Simulation summary

According to r²SCAN+rVV10 shifted to the HSE06 gap, Fr2TaBr6 (francium tantalum bromide) in Fm-3m, #225 has an absorption coefficient at 589 nm from direct transitions of 0.00 per μm and a theoretical maximum power conversion efficiency of a 0.5 μm thick solar cell from direct absorption of 9.9 %.
According to r²SCAN shifted to the HSE06 gap, Ba2ScRuO6 in Fm-3m has an absorption coefficient at 589 nm from direct transitions of 0.00 per μm and a theoretical maximum power conversion efficiency of a 0.5 μm thick solar cell from direct absorption of 7.0 %.
At the r²SCAN shifted to the HSE06 gap level, WFeGe in F-43m shows an absorption coefficient at 589 nm from direct transitions of 7.4 per μm and a theoretical maximum power conversion efficiency of a 0.5 μm thick solar cell from direct absorption of 8.9 %.
At the r²SCAN shifted to the HSE06 gap level, LiTiCoGe (lithium titanium cobalt germanide) in F-43m, #216 shows an absorption coefficient at 589 nm from direct transitions of 0.00 per μm and a theoretical maximum power conversion efficiency of a 0.5 μm thick solar cell from direct absorption of 11.6 %.
According to r²SCAN+rVV10 shifted to the HSE06 gap, Ag3VS4 (silver vanadium sulfide) in P-43m, #215 has an absorption coefficient at 589 nm from direct transitions of 0.11 per μm and a theoretical maximum power conversion efficiency of a 0.5 μm thick solar cell from direct absorption of 15.7 %.
According to r²SCAN shifted to the HSE06 gap, EuGd2O4 in Fd-3m has an absorption coefficient at 589 nm from direct transitions of 0.00 per μm and a theoretical maximum power conversion efficiency of a 0.5 μm thick solar cell from direct absorption of 15.8 %.
At the r²SCAN shifted to the HSE06 gap level, MnCr2Se4 (manganese chromium selenide) in Fd-3m, #227 shows an absorption coefficient at 589 nm from direct transitions of 9.9 per μm and a theoretical maximum power conversion efficiency of a 0.5 μm thick solar cell from direct absorption of 11.9 %.
According to r²SCAN+rVV10 shifted to the HSE06 gap, Fr2RuCl6 (francium ruthenium chloride) in Fm-3m, #225 has an absorption coefficient at 589 nm from direct transitions of 1.1 per μm and a theoretical maximum power conversion efficiency of a 0.5 μm thick solar cell from direct absorption of 10.3 %.